DFT results

Task: estimate the r²SCAN+rVV10 result for borazine adsorbed on bare Cu(111) (adsorbed as the whole molecule, 1.14 per square nanometre).
Answer: closest bonding distance of adsorbate N to surface Cu 2.19 angstrom and largest change in B–N bond distance upon adsorption 0.026 angstrom